First-principles data

Task: estimate the PBEsol result for the (110) surface of PdAl4Si (space group I41/amd) (8.4 Å film).
Answer: surface energy 1.18 J/m²

Q: What does LDA give for a (100) slab of Ca1 Rb1 Sb1 (space group P4/nmm) (13.3 Å film) (remark: doubtful: it includes the strain energy of another functional's geometry)?
A: The surface energy is 0.54 J/m².